Computed values

a regular C-C bond with added S near the interface of SiO2 on the polar faces of 4H-SiC (model 4) (1.1 Å into the 4H-SiC from interface 1, the Si face, (0001), of 4H-SiC against SiO2) was studied in HSE06 (remark: one site in one model; the defect moves or rebonds away from this site; this method missed its lab check), where its defect level (+2/0) above EV of 4H-SiC equals 0.18 eV.